Calculated properties

PBEsol run on Ca₃Cu₈Ga₃ [P1̄], neutral calcium monovacancy (4-fold site), 28-atom supercell, referenced to the pure elements finished: E_f = 2.9 eV
PBEsol run on Hf₂NbC₃ [I4/mmm], neutral niobium on the hafnium site, 30-atom supercell, referenced to the pure elements finished: E_f = 0.8 eV
LDA run on Sc₂Bi₃SbTe₉ [P1], neutral bismuth monovacancy (site 3 of 3), 30-atom supercell, referenced to the pure elements (remark: doubtful: it includes the strain energy of another functional's geometry) finished: E_f = 2.6 eV
PBEsol run on Ge₃Si₃N₈ [P3], neutral lithium interstitial, 28-atom supercell, referenced to the pure elements finished: E_f = 0.8 eV
SevenNet-0 (machine-learned potential) run on Ti₂Nb₃Ta₂C₇ [Cm], neutral carbon monovacancy (site 3 of 7), 42-atom supercell, referenced to the pure elements finished: E_f = 0.5 eV
LDA run on Ta₄V₂C₃ [P3m1], neutral oxygen interstitial, 36-atom supercell, referenced to the pure elements (remark: doubtful: it includes the strain energy of another functional's geometry) finished: E_f = -3.5 eV
MACE-MPA-0+D3(BJ) (machine-learned potential) run on HfSn2SiO8 [Immm], neutral O vacancy (next to 1 Si and 2 Sn), 24-atom cell, from the pure elements (remark: doubtful) finished: E_f = 4.2 eV
r²SCAN+rVV10 run on ZnCrAlS₄ [Imma], neutral aluminum on the zinc site, 28-atom supercell, referenced to the pure elements finished: E_f = 0.0 eV
HSE06 run on rubidium calcium chloride (RbCaCl₃) [R3c], neutral chlorine monovacancy, 30-atom supercell, referenced to the pure elements (remark: doubtful: it includes the strain energy of another functional's geometry) finished: E_f = 4.5 eV
rev-vdW-DF2 run on Mo₂SSe₂Te [P3m1], neutral molybdenum monovacancy (next to 3 S and 3 Se), 24-atom supercell, referenced to the pure elements finished: E_f = 5.5 eV
SevenNet-l3i5 (machine-learned potential) run on CaPd₄Au₈ [C2/m], neutral gold monovacancy (10-fold site), 26-atom supercell, referenced to the pure elements finished: E_f = 1.0 eV
rVV10 run on Ni₅GeS₂ [I4/mmm], neutral nickel on the germanium site, 32-atom supercell, referenced to the pure elements finished: E_f = 1.3 eV
PET-OMAD-S (machine-learned potential) run on Ti₆TaAlC₄ [P6̄m2], neutral titanium monovacancy (site 1 of 3), 48-atom supercell, referenced to the pure elements finished: E_f = 5.4 eV
r²SCAN+rVV10+SOC run on Hf2Ta3VC6 [C2/m], neutral B interstitial, 36-atom cell, from the pure elements (remark: doubtful: it includes the strain energy of another functional's geometry) finished: E_f = 2.4 eV
MACE-MPA-0 (machine-learned potential) run on Mo₂Ge₃ [C2/m], neutral germanium self-interstitial, in the molybdenum-rich limit, using a cell of 30 atoms finished: E_f = 0.8 eV
r2SCAN run on ZrTi₃C₂Se₂ [P3m1], neutral selenium self-interstitial, 32-atom supercell, referenced to the pure elements finished: E_f = 6.4 eV
HSE06 run on CuMn₄GaSe₈ [I4̄m2], neutral manganese monovacancy, 28-atom supercell, referenced to the pure elements (remark: doubtful: it includes the strain energy of another functional's geometry) finished: E_f = 2.9 eV
r²SCAN+rVV10 run on Mg₅HfAu₆ [P1̄], neutral hafnium on the magnesium site (site 1 of 3), 24-atom supercell, referenced to the pure elements (remark: doubtful: it includes the strain energy of another functional's geometry) finished: E_f = 0.5 eV
r²SCAN+SOC run on Sn3Ge13 [Cm], neutral Ge vacancy (site 7 of 13), 48-atom cell, Sn-rich (remark: doubtful: it includes the strain energy of another functional's geometry) finished: E_f = 2.4 eV
HSE06 run on SnSi2 [Pm], neutral Sn vacancy (site 1 of 4), 24-atom cell, Sn-rich (remark: doubtful: it includes the strain energy of another functional's geometry) finished: E_f = 2.5 eV
r²SCAN+D3(BJ) run on NaLiBe2As2 [P-3m1], neutral As-on-Be antisite, 54-atom cell, from the pure elements (remark: doubtful) finished: E_f = 2.6 eV
r²SCAN+D3(BJ)-ATM run on Mo₂Se₃Te, neutral selenium on the tellurium site in a sheet, 36-atom supercell, referenced to the pure elements finished: E_f = -0.8 eV
r2SCAN run on MgLa₂InN [P4/mmm], neutral magnesium monovacancy, 30-atom supercell, referenced to the pure elements finished: E_f = 1.2 eV
MS1 run on Be2SeTe [P-4m2], neutral O interstitial, 32-atom cell, from the pure elements (remark: doubtful: it includes the strain energy of another functional's geometry) finished: E_f = -1.0 eV
PBEsol run on YCuAl2 [C2/m], neutral Cu vacancy (site 2 of 2), 36-atom cell, from the pure elements finished: E_f = 1.1 eV
PET-OMAD-S (machine-learned potential) run on Sc₂C₃N₆ [C2/m], neutral carbon monovacancy (site 1 of 2), 33-atom supercell, referenced to the pure elements finished: E_f = 2.4 eV
PBEsol run on HfZr₅N₆ [P6̄m2], neutral zirconium monovacancy (site 3 of 3), 48-atom supercell, referenced to the pure elements (remark: doubtful) finished: E_f = 4.7 eV
PET-OMat-S (machine-learned potential) run on FeRh₂Al₃ [P4/mmm], neutral iron on the rhodium site, 24-atom supercell, referenced to the pure elements finished: E_f = 1.7 eV
PBEsol run on MnCoPtZn [F4̄3m], neutral cobalt monovacancy, 32-atom supercell, referenced to the pure elements finished: E_f = 0.8 eV
r2SCAN run on SrAg₂SnS₃Se [P1], neutral silver monovacancy (site 1 of 2), 32-atom supercell, referenced to the pure elements finished: E_f = 0.3 eV
rVV10 run on manganese ditelluride (MnTe₂) [Cmcm], neutral tellurium self-interstitial, in the manganese-rich limit, using a cell of 24 atoms finished: E_f = 2.7 eV
HSE06 run on Ge7SiC4 [P3m1], neutral Si-on-Ge antisite (site 3 of 7), 36-atom cell, from the pure elements (remark: doubtful: it includes the strain energy of another functional's geometry) finished: E_f = -0.6 eV